First-principles data

[DFT (r2SCAN)] Nb1 Pt2 (space group Immm), [100]–[001] shear strain: +4.5%: mean nearest-neighbour distance = 2.775 Å, minimum first-shell distance around Nb = 2.775 Å, longest center-to-vertex distance in the Nb coordination polyhedron = 2.860 Å
[DFT (r2SCAN)] Al2 Ga1 N3 (space group P4/nmm), (110) biaxial strain, ε_∥ = +2.4%, ε_⊥ = 0: mean nearest-neighbour distance = 2.038 Å, minimum first-shell distance around Al = 2.028 Å, longest center-to-vertex distance in the Al coordination polyhedron = 2.119 Å
[DFT (r2SCAN)] germanium dioxide (space group Pna21), under uniaxial strain of -0.5% in the [100] direction (remark: doubtful: two programs disagree under PBEsol): mean nearest-neighbour distance = 1.741 Å, minimum first-shell distance around O = 1.741 Å, longest center-to-vertex distance in the O coordination polyhedron = 1.748 Å
[DFT (PBEsol)] Ag1 H1 Te1 (space group P21/m), lattice fixed to that of NaHTe: mean nearest-neighbour distance = 1.801 Å, average Ag-site bond length (10 nearest neighbors) = 2.935 Å
[r2SCAN+D3(BJ)] CdI2-type hafnium disulfide, [1-100]–[11-20] shear strain: +1.2%: mean nearest-neighbour distance = 2.529 Å, minimum first-shell distance around Hf = 2.529 Å, longest center-to-vertex distance in the Hf coordination polyhedron = 2.539 Å
[DFT (r2SCAN)] Hg2 Se1 Te3 Zn2 (space group P3m1), (10-10) biaxial strain, ε_∥ = -2.4%, ε_⊥ = 0: mean nearest-neighbour distance = 2.615 Å, minimum first-shell distance around Zn = 2.600 Å, longest center-to-vertex distance in the Zn coordination polyhedron = 2.648 Å
[DFT (PBEsol)] Ca1 La2 O6 Sn1 (space group R-3), lattice fixed to that of La2PbSnO6: mean nearest-neighbour distance = 2.211 Å, average Ca-site bond length (6 nearest neighbors) = 2.413 Å
[hybrid DFT (HSE06)] In1 Mg2 Na1 Se4 (space group Cm), lattice fixed to that of Mg2AgInSe4: mean nearest-neighbour distance = 2.564 Å, average Na-site bond length (4 nearest neighbors) = 2.718 Å